When an O atom (bonded to 1 In and 2 Ga; 3.46 Å from the defect) at an O vacancy with one H 2.1 Å away (charge -1; as H on metal; the missing O was bonded to 1 In and 2 Ga; the metals nearest to the vacant site are Ga at 1.4 Å, In at 1.7 Å, Ga at 2.5 Å, Ga at 3.4 Å and Ga at 3.4 Å) in amorphous In-Ga oxide (In:Ga = 1:1) is calculated with r2SCAN (remark: not checked against measurements; a learned potential made the glass; the structure isn't a minimum in HSE06; metals trap two of the electrons, and in HSE06 such forms are almost never as stable as charge +1; without the cell's charged background, about 0.2 eV higher per unit of positive charge; with the core hole its sign may differ), the O 1s binding energy shift in the initial-state approximation, relative to the O mean in the pristine film is 0.06 eV and the initial-state O 1s core-level shift (CLS) from the same atom's binding energy in the pristine structure is -0.30 eV.
When a Ga–vacancy defect pair (Ga_Si–Va_Ge) in zinc blende SiGe (ordered compound, not a random alloy, M_tot(q = 0) = 1 μB, M_tot(q = -1) = 2 μB) is calculated with HSE06 (remark: the same atoms are lower as another defect; the spin is unsure), the generalised configuration coordinate offset ΔQ between the 0 and -1 charge states is 4.30 amu^½ Å and the largest single-atom relaxation between charge states 0 and -1 is 0.25 Å.
When an N vacancy near the heterointerface of Al0.25Ga0.75N grown pseudomorphically on GaN(0001) (3.5 Å into the Al0.25Ga0.75N from interface 1, the Ga face, (0001), of GaN against Al0.25Ga0.75N, total charge +2, reaction: H in the N vacancy → the vacancy + H on a nearby anion) is calculated with HISS + transition-state theory with a kT/h prefactor (remark: one path at one site in one model; not checked against measurements), the base-10 logarithm of the zero-point-corrected forward rate in s⁻¹ at 125 °C is -19.2, the base-10 logarithm of the zero-point-corrected forward rate in s⁻¹ at 400 °C is -5.8, the log10(k_rev/s⁻¹) with zero-point energy correction at 125 °C is 2.3 and the log10(k_rev/s⁻¹) with zero-point energy correction at 400 °C is 6.9.
When the reaction O-WCl3(OH)* + H2O → O-WCl2(OH)2* + HCl (co-reactant's ligand exchange; following O-H* + WCl5 → O-WCl4* + HCl and then O-WCl4* + H2O → O-WCl3(OH)* + HCl; the grafted W is bonded to one O and one OH of the surface) on hydroxylated α-cristobalite SiO2(101) with 4.9 single silanols per nm² (surface supercell of 1.63 nm²) is calculated with HSE06-D3(BJ)//r2SCAN+rVV10 (remark: not checked against measurements), the adsorption energy before reaction (negative if bound) is -1.20 eV, the reaction energy after desorption of the gaseous product, relative to the separated reactants is 0.20 eV, the overall reaction energy at the best site found, separated reactants to separated products is 0.22 eV, the E_rxn with the gaseous product still adsorbed, relative to the separated reactants is -0.23 eV and the energy cost of desorbing the gaseous product from the surface is 0.42 eV.